Computed values

With ωB97M-V//r2SCAN+rVV10, we obtain for RuCp2 adsorbed on bare Ge(111), with adatoms and rest atoms (2×2) (not dissociated, surface concentration 0.60E14 cm-2) (remark: the same calculation in r2SCAN+rVV10 missed its lab check) an E$_{slab}$+ads − E$_{slab}$ − E$_{ads}$,free of -0.69 eV.
With RPBE-D3(0) on r2SCAN+rVV10 geometries, we obtain for one O2 molecule on free-standing monolayer 1H-MoS2 with one Mo vacancy (remark: r2SCAN+rVV10 missed its lab check on the few such cases measured; the molecule can also react with the sheet) an E(physisorbed system) − E(clean surface) − E(free adsorbate) of -0.081 eV.